Simulation summary

At the r2SCAN+rVV10 level, a slab model of the monoclinic HfO2 (-111) surface (P21/c, free-standing, 5 cation layers) (adsorbate density 1 HF/44 Å² on each face) (remark: the same calculation in HSE06 missed its lab check; sensitive to the arrangement of H; the k-mesh can miss a band edge) shows a bulk-referenced ionization potential (average of the two surfaces) of 6.88 eV.

According to r2SCAN+rVV10, a free-standing (001) film of 6 cation layers cut from antipolar orthorhombic (Pbca) Hf0.5Zr0.5O2 (indexed on a 10.0 × 5.2 × 5.1 Å cell, Hf and Zr in alternate planes, bare, doped with 1 La for Hf and 1 interstitial H per 53 Å² cell, dopants in the outermost cation layer) (remark: not checked against measurements; includes a lasting rearrangement of the host; the k-mesh can miss a band edge) has an ionisation energy at the face closer to the dopants of 6.60 eV, an IE (face away from the dopants) of 7.07 eV, an electron affinity (EA) at the face closest to the dopants of 2.62 eV, an E_EA at the face opposite the dopant side of 3.09 eV and a calculated E_g (counting any surface states) of 3.98 eV.

According to r2SCAN+rVV10, a free-standing (110) film of 10 cation layers cut from zinc blende (F-43m) ZnO (indexed on a 4.5 × 4.5 × 4.5 Å cell, 2×2 cell, with 3 HF taken up on each face per 58 Å² cell) (remark: not checked against measurements; sensitive to the arrangement of H; the k-mesh can miss a band edge) has an E_vac − E_VBM averaged over both surfaces of 6.50 eV, an EA (average of both surfaces) of 5.05 eV and a calculated E_g (counting any surface states) of 1.45 eV.

According to r2SCAN+rVV10, a free-standing (101) film of 6 cation layers cut from tetragonal (P42/nmc) HfO2 (indexed on a 3.6 × 3.6 × 5.2 Å cell, with 2 H2O taken up on each face, doped with 1 Al for Hf and 1 interstitial H per 45 Å² cell, dopants in the second cation layer at the face with the lower vacuum level before doping) (remark: not checked against measurements; the doped film is only metastable; sensitive to the arrangement of H; the k-mesh can miss a band edge) has a vacuum level minus VBM at the face whose vacuum level was higher before doping of 6.91 eV, an ionization potential, face with the lower vacuum level before doping of 6.99 eV, a χ at the face whose vacuum level was higher before doping of 2.20 eV, an electron affinity on the side that had the lower vacuum level in the undoped film of 2.27 eV and a calculated E_g (counting any surface states) of 4.72 eV.